{"formula": "Ta3Si5C8", "sg": "P3m1", "xc": "DFT-r2SCAN", "density of states N(E) averaged over approximately E_F ± 0.4 eV [states/eV per atom]": 0.280}
{"formula": "Pt3AuSn8", "sg": "R-3", "case": "at 1.5 GPa", "xc": "DFT-PBEsol", "density of states N(E) averaged over approximately E_F ± 0.4 eV [states/eV per atom]": 0.489}
{"formula": "Sr3NbFe2Se9", "sg": "P-3m1", "xc": "DFT-HSE06", "density of states N(E) averaged over approximately E_F ± 0.4 eV [states/eV per atom]": 0.323, "spin polarisation near the Fermi level [%]": -8.35, "maximum site-projected spin moment [μB]": 3.729}
{"formula": "Ba7Y3O2", "sg": "Cmmm", "case": "on the lattice of Ba7In3O2", "xc": "DFT-PBEsol", "density of states N(E) averaged over approximately E_F ± 0.4 eV [states/eV per atom]": 1.361, "isotropic shear modulus μ (Hill approximation) [GPa]": 16.00, "Young's modulus (Voigt–Reuss–Hill average) [GPa]": 40.74, "Poisson's ratio (Voigt–Reuss–Hill average)": 0.273, "longitudinal sound velocity v_l (polycrystalline) [km/s]": 3.061, "transverse wave speed c_T in a polycrystalline solid [km/s]": 1.710}
{"formula": "HfVSe4", "sg": "P21/m", "case": "no spin", "xc": "DFT (LDA)", "density of states N(E) averaged over approximately E_F ± 0.4 eV [states/eV per atom]": 0.580}
{"formula": "Co2Ag2CuRu", "sg": "C2/m", "xc": "DFT (LDA)", "density of states N(E) averaged over approximately E_F ± 0.4 eV [states/eV per atom]": 1.029, "spin polarisation near the Fermi level [%]": -33.84, "maximum site-projected spin moment [μB]": 1.726}
{"formula": "CoAu6Al", "sg": "P4/mmm", "xc": "DFT-PBEsol", "remark": "not the ground state", "density of states N(E) averaged over approximately E_F ± 0.4 eV [states/eV per atom]": 0.730, "maximum site-projected spin moment [μB]": 1.660}
{"formula": "Y2ScNi9", "sg": "R-3m", "xc": "DFT-r2SCAN", "density of states N(E) averaged over approximately E_F ± 0.4 eV [states/eV per atom]": 0.812, "spin polarisation near the Fermi level [%]": -31.73, "maximum site-projected spin moment [μB]": 0.371}
{"formula": "Ta2MoWPt2Al10", "sg": "Fmm2", "case": "at 5 GPa", "xc": "DFT-r2SCAN", "density of states N(E) averaged over approximately E_F ± 0.4 eV [states/eV per atom]": 0.382}
{"formula": "PdAgZnAl", "sg": "P4/nmm", "xc": "DFT-HSE06", "density of states N(E) averaged over approximately E_F ± 0.4 eV [states/eV per atom]": 0.217}
{"formula": "Hf3V2Se9Te", "sg": "P3m1", "xc": "DFT-HSE06", "density of states N(E) averaged over approximately E_F ± 0.4 eV [states/eV per atom]": 0.133, "spin polarisation near the Fermi level [%]": 43.75, "maximum site-projected spin moment [μB]": 1.809}
{"formula": "Hf2MnPt9", "sg": "P4/mmm", "case": "spins ferromagnetic", "xc": "AM05", "density of states N(E) averaged over approximately E_F ± 0.4 eV [states/eV per atom]": 0.520, "spin polarisation near the Fermi level [%]": 22.84, "maximum site-projected spin moment [μB]": 3.837}
{"formula": "SrCo3V4O12", "sg": "Im-3", "case": "on the lattice of CaCo3V4O12", "xc": "DFT-r2SCAN", "remark": "doubtful", "density of states N(E) averaged over approximately E_F ± 0.4 eV [states/eV per atom]": 0.484, "spin polarisation near the Fermi level [%]": 76.50}
{"formula": "Fe2Al3Sn", "sg": "Fd-3m", "xc": "BEEF-vdW", "density of states N(E) averaged over approximately E_F ± 0.4 eV [states/eV per atom]": 0.762}
{"formula": "Ta4Ru2NiAl9", "sg": "P4mm", "xc": "DFT-r2SCAN", "density of states N(E) averaged over approximately E_F ± 0.4 eV [states/eV per atom]": 0.628, "isotropic shear modulus μ (Hill approximation) [GPa]": 71.00, "Young's modulus (Voigt–Reuss–Hill average) [GPa]": 186.6, "elastic stiffness constant C11 [GPa]": 240.6, "elastic stiffness constant C12 [GPa]": 129.6, "elastic stiffness constant C13 [GPa]": 138.2}
{"formula": "Cu2TiO4", "sg": "Fd-3m", "case": "on the lattice of Fe2TiO4", "xc": "DFT-PBEsol", "density of states N(E) averaged over approximately E_F ± 0.4 eV [states/eV per atom]": 0.678, "spin polarisation near the Fermi level [%]": -71.05, "maximum site-projected spin moment [μB]": 0.607}
{"formula": "NbMoWReSe8", "sg": "Pmm2", "xc": "optB88-vdW", "density of states N(E) averaged over approximately E_F ± 0.4 eV [states/eV per atom]": 0.443}
{"formula": "Pt3TiTeSe7", "sg": "Cm", "case": "-0.8% biaxial strain in the (001) plane", "xc": "BEEF-vdW", "remark": "doubtful: it relaxed to a cell whose proportions differ from the given one's by over 8%", "density of states N(E) averaged over approximately E_F ± 0.4 eV [states/eV per atom]": 0.179, "strain-induced change in total energy [meV atom⁻¹]": 0.576, "half-trace of the in-plane stress tensor (compression negative) [GPa]": -0.392}
{"formula": "TiCu2Zn", "sg": "P4/mmm", "xc": "HSE12s", "density of states N(E) averaged over approximately E_F ± 0.4 eV [states/eV per atom]": 0.593}
{"formula": "Cd7S2Se2Te3", "sg": "R-3m", "xc": "mBEEF", "density of states N(E) averaged over approximately E_F ± 0.4 eV [states/eV per atom]": 0.208}
{"formula": "Mo3PtS4Te4", "sg": "R3m", "xc": "DFT-HSE06", "density of states N(E) averaged over approximately E_F ± 0.4 eV [states/eV per atom]": 0.194}
{"formula": "Pd5AuCu8", "sg": "Amm2", "case": "at 10 GPa", "xc": "DFT-PBEsol", "density of states N(E) averaged over approximately E_F ± 0.4 eV [states/eV per atom]": 0.421}
{"formula": "Sn4S5Te3", "sg": "P3m1", "case": "+2% uniaxial strain along [1-100]", "xc": "MGGAC", "density of states N(E) averaged over approximately E_F ± 0.4 eV [states/eV per atom]": 0.159}
{"formula": "MnFe8Ni3", "sg": "Pmmm", "xc": "DFT-r2SCAN", "density of states N(E) averaged over approximately E_F ± 0.4 eV [states/eV per atom]": 0.646, "spin polarisation near the Fermi level [%]": -56.11, "isotropic shear modulus μ (Hill approximation) [GPa]": 84.55, "Young's modulus (Voigt–Reuss–Hill average) [GPa]": 218.9, "maximum site-projected spin moment [μB]": 3.540, "Poisson's ratio (Voigt–Reuss–Hill average)": 0.294}